r²SCAN+rVV10 run on C3N in Cmmm finished: reflectance (λ = 450 nm) = 15 %, reflectance (λ = 550 nm) = 16 %, reflectance (λ = 633 nm) = 16 %, reflectance (λ = 650 nm) = 16 %
HSE06 hybrid DFT run on AgCu2F5 in Cmcm finished: calculated bandgap energy = 3.14 eV